Simulation summary

r2SCAN+rVV10 gives zinc-blende AlSb(110) on top of orthorhombic Zn2SnO4(100) [spinel (110)] a work of interfacial separation of 1.72 J m-2, a shortest interatomic distance across the interface of 1.74 Å and an interface dipole potential step ΔV of -0.232 eV. r2SCAN+rVV10 gives trigonal HfS2(0001) on top of orthorhombic Ag2GeS3(100) a work of interfacial separation of 0.256 J m-2, a shortest interatomic distance across the interface of 3.27 Å and an interface dipole potential step ΔV of -0.188 eV. r2SCAN+rVV10 predicts that cubic Cu3Au(110) on top of orthorhombic SrRuO3(010) has a work of interfacial separation of 2.42 J m-2, a shortest interatomic distance across the interface of 1.91 Å and a contact potential difference Φ(Cu3Au) − Φ(SrRuO3) of -0.365 eV. r2SCAN+rVV10 gives pyrochlore Ca2Ta2O7(110) on top of cubic PbS(110) a work of interfacial separation of 0.541 J m-2, a shortest interatomic distance across the interface of 2.27 Å and an interface dipole potential step ΔV of -1.19 eV. r2SCAN+rVV10 gives cubic MgTe2(110) on top of c-BN(110), lattice match 2 a work of interfacial separation of 0.354 J m-2, a shortest interatomic distance across the interface of 2.34 Å and an interface dipole potential step ΔV of -0.245 eV. r2SCAN+rVV10 predicts that orthorhombic Pb2OClF(010) on top of cubic BaSnO3(100) has a work of interfacial separation of 0.572 J m-2, a shortest interatomic distance across the interface of 2.48 Å and an interface dipole potential step ΔV of 0.0917 eV. r2SCAN+rVV10 predicts that trigonal PtSe2(0001) on top of trigonal TiTe2(0001) has a work of interfacial separation of 0.388 J m-2, a shortest interatomic distance across the interface of 3.59 Å and a contact potential difference Φ(PtSe2) − Φ(TiTe2) of -0.0552 eV. r2SCAN+rVV10 predicts that rutile IrO2(110) on top of tetragonal Sr2TiO4(001) (remark: this method failed a lab check: work of separation) has a work of interfacial separation of 1.58 J m-2.